{"formula": "rhombohedral monocalcium silicate", "sg": "R-3", "case": "(10-11)-oriented surface", "xc": "DFT-r2SCAN", "surface energy [J/m²]": 0.4}
{"formula": "trigonal Ge2TaO6", "sg": "P-31m", "xc": "DFT-r2SCAN", "magnetic moment [μB per atom]": 0.0}
{"formula": "monoclinic Sr5V6O18", "sg": "Pc", "xc": "DFT-r2SCAN", "largest atomic moment [μB]": 1.06, "magnetisation [T]": 0.00, "lead of parallel spins over the best other order [meV per magnetic atom]": -9}
{"formula": "monoclinic Al2B5", "sg": "C2/m", "xc": "DFT-r2SCAN", "volume [Å³ per atom]": 9}
{"formula": "CoZn2In", "sg": "P-421m", "xc": "DFT-r2SCAN", "density [g/cm³]": 7.50, "energy above competing phases [meV/atom]": 43, "cohesive energy [eV/atom]": 2.53, "states at Fermi level [per eV per atom]": 0.17}
{"formula": "tetragonal copper manganese arsenide", "sg": "P4/nmm", "xc": "DFT-r2SCAN", "volume [Å³ per atom]": 16}
{"formula": "cubic Ni6CrO8", "sg": "Fm-3m", "xc": "r2SCAN+U", "bulk modulus [GPa]": 182}
{"formula": "orthorhombic NbVS4", "sg": "Pmma", "xc": "DFT-HSE06", "computed least direct gap [eV]": 0.89}
{"formula": "Ta2O5(CO2)", "sg": "P-1", "xc": "r2SCAN+rVV10", "density [g/cm³]": 5.69, "energy above competing phases [meV/atom]": 39, "cohesive energy [eV/atom]": 7.00}
{"formula": "triclinic Ca4TiSi4O14·5H2O", "sg": "P1", "xc": "r2SCAN+rVV10", "formation energy [eV per atom]": -2.4}
{"formula": "tetragonal Zr2NbGe2", "sg": "P4/mbm", "xc": "DFT-r2SCAN", "density [g/cm³]": 7.55, "energy above competing phases [meV/atom]": 17, "cohesive energy [eV/atom]": 5.95, "states at Fermi level [per eV per atom]": 0.38}
{"formula": "Rh5As4P", "sg": "P21/c", "xc": "r2SCAN+rVV10", "magnetic moment [μB per atom]": 0.0}
{"formula": "monoclinic perovskite bismuth manganese trioxide", "sg": "C2/c", "xc": "DFT-HSE06", "largest atomic moment [μB]": 4.13, "magnetisation [T]": 0.76, "lead of parallel spins over the best other order [meV per magnetic atom]": 19, "measured": "saturation moment per atom = 0.72 μB (monoclinic perovskite); BiMnO3 (monoclinic perovskite, C2): ordered moment = 3.2 μB (for Mn, 20 K, neutron powder diffraction)"}
{"formula": "tetragonal Ta5B2As", "sg": "I4/mcm", "xc": "DFT-r2SCAN", "bulk modulus [GPa]": 255}
{"formula": "orthorhombic Ta2ON2", "sg": "Ibca", "xc": "DFT-r2SCAN", "density [g/cm³]": 11.57, "energy above competing phases [meV/atom]": 367, "cohesive energy [eV/atom]": 7.15, "states at Fermi level [per eV per atom]": 0.37}
{"formula": "monoclinic NbCo2CdP3", "sg": "Pm", "xc": "r2SCAN+rVV10", "formation energy [eV per atom]": -0.4}
{"formula": "orthorhombic Cu4WO5", "sg": "Pma2", "xc": "DFT-r2SCAN", "magnetic moment [μB per atom]": 0.0}
{"formula": "triclinic BaGa2GeTe5", "sg": "P-1", "xc": "DFT-r2SCAN", "formation energy [eV per atom]": -0.7}
{"formula": "rhombohedral Ti2Fe2CuSb2", "sg": "R3m", "xc": "DFT-r2SCAN", "density [g/cm³]": 7.70, "energy above competing phases [meV/atom]": 128, "cohesive energy [eV/atom]": 4.15, "states at Fermi level [per eV per atom]": 0.36}
{"formula": "trigonal VAs2O6", "sg": "P-31m", "xc": "r2SCAN+U", "density [g/cm³]": 5.38, "energy above competing phases [meV/atom]": 65}
{"formula": "Nd2TiVO6", "sg": "C2/c", "case": "(10-1) surface", "xc": "DFT-r2SCAN", "surface energy [J/m²]": 1.3}
{"formula": "tetragonal TiNbVSn", "sg": "P4/nmm", "xc": "DFT-r2SCAN", "largest atomic moment [μB]": 2.08, "magnetisation [T]": 0.00, "size of the spin polarisation at Fermi level [%]": 0.00, "lead of parallel spins over the best other order [meV per magnetic atom]": -150}
{"formula": "trigonal TiAlSi2C3N", "sg": "P3m1", "xc": "DFT-r2SCAN", "density [g/cm³]": 3.59, "energy above competing phases [meV/atom]": 177, "cohesive energy [eV/atom]": 6.28}
{"formula": "trigonal Mg7Sc5Ti6S24", "sg": "P-3m1", "xc": "DFT-r2SCAN", "bulk modulus [GPa]": 78}
{"formula": "monoclinic Bi2IrVTe6", "sg": "Pc", "xc": "r2SCAN+rVV10", "volume [Å³ per atom]": 29}
{"formula": "Fe3Ir3Ga2B", "sg": "Fmm2", "xc": "r2SCAN+rVV10", "volume [Å³ per atom]": 13}
{"formula": "triclinic Pd2Au2MoTe5", "sg": "P-1", "xc": "r2SCAN+rVV10", "density [g/cm³]": 9.44, "energy above competing phases [meV/atom]": 47, "cohesive energy [eV/atom]": 3.73, "states at Fermi level [per eV per atom]": 0.30}
{"formula": "monoclinic Nb10C7", "sg": "C2/m", "xc": "PBEsol+DMFT at 600 K with a fixed double counting, paramagnetic", "paramagnet's gap by DMFT [eV]": 0.0, "mass enhancement by DMFT": 1.09, "electronic heat capacity coefficient γ by DMFT, per formula unit [mJ/(mol K²)]": 15.6, "largest instantaneous local moment along one axis by DMFT [μB]": 1.69, "paramagnet's largest lasting local moment along one axis by DMFT [μB]": 0.08}
{"formula": "trigonal CaZr2CN2", "sg": "P-3m1", "xc": "DFT-r2SCAN", "bulk modulus [GPa]": 190}
{"formula": "tetragonal Sr2TiGeO6", "sg": "I41/amd", "xc": "DFT-r2SCAN", "formation energy [eV per atom]": -3.0}
{"formula": "rhombohedral Hf2NbFe", "sg": "R-3m", "xc": "DFT-r2SCAN", "volume [Å³ per atom]": 19}
{"formula": "orthorhombic Sc3InSe6", "sg": "C222", "xc": "r2SCAN+rVV10", "computed band gap [eV]": 0.5}